| compound | symmetry | system | functional | remark | energy of formation [eV] |
|---|---|---|---|---|---|
| LaPt₃Sn | #99 | neutral La-site vacancy (VLa), 30-atom supercell, referenced to the pure elements | HSE06 | doubtful: it includes the strain energy of another functional's geometry | 4.91 |
| Ca₂NH | #227 | neutral H self-interstitial (Hᵢ), 32-atom supercell, referenced to the pure elements | r2SCAN+D3(BJ) | doubtful: it includes the strain energy of another functional's geometry | 0.68 |
| Ti2Ir2Au | P4/mbm | neutral Ir interstitial, 30-atom cell, from the pure elements | LDA | doubtful: it includes the strain energy of another functional's geometry | 1.93 |
| Cd₈S₇Se | #25 | neutral Cd-site vacancy (VCd) (site 5 of 6), 32-atom supercell, referenced to the pure elements | PBEsol | - | 3.64 |
| SrPb₂F₆ | #71 | neutral Sr self-interstitial (Srᵢ), 36-atom supercell, referenced to the pure elements | HSE06 | - | -0.69 |
| RbLiAg2Br4 | I222 | neutral Ag vacancy, 32-atom cell, from the pure elements | MS0 | doubtful: it includes the strain energy of another functional's geometry | 0.63 |
| Ti₅CrC₂N₄ | #1 | neutral H interstitial (Hᵢ), 24-atom supercell, referenced to the pure elements | HSE06 | doubtful: it includes the strain energy of another functional's geometry | 1.76 |
| SnGe₇SeTe₇ | #1 | neutral Se-on-Te antisite defect (SeTe) (site 6 of 7), 32-atom supercell, referenced to the pure elements | PBEsol | - | -0.21 |